Simulation summary

HfMn6Ga6 (P6/mmm) by PBEsol => formation energy -0.21 eV per atom